{"compound": "a-SiO₂ with 4.1 F/nm²", "system": "(cyclopentadienyl)tris(dimethylamido)hafnium adsorbed, 1.45 nm² slab cell, gas phase at 10 Pa", "method": "transition-state theory on optB88-vdW//r²SCAN+rVV10", "remark": "not checked against measurements; one patch of a glass that a learned potential made; the slab has a lower form", "log10 of the fractional coverage of physisorbed or chemisorbed intact molecules in equilibrium with the gas at 250 °C, not counting reactions": -9.8}